DD-PBE0 on HSE06 geometries gives a carbon interstitial (C_{i}) in 4H-SiC (P63mc) (4H polytype, charge 0, spin 1, about Cs symmetry) a spin population summed over all C atoms of 1.60 electrons and a spin population summed over all Si atoms of 0.40 electrons.